We ran HSE06 ΔSCF on r²SCAN+rVV10 geometries on a C atom (in C3H8HfN; bonded to 3 H and N) of the adsorbed product of the step O-H* + (O)2Hf(NEtMe)2* → (O)3Hf(NEtMe)* + HNEtMe (earlier: Hf(NEtMe)4 binds at O-H and loses NEtMe as HNEtMe, then the grafted group loses NEtMe as HNEtMe to another O-H) on hydroxylated m-HfO₂(001) at a bridging OH coverage of 7.6 nm⁻² (surface concentration Γ = 0.95 nm⁻²) (remark: not checked against measurements; the product may have lower forms) and found that its core-level C 1s binding-energy shift (relative to C bonded to 3 H and N in gaseous Hf(NEtMe)4, a mean over 4 such atoms) is 0.15 eV.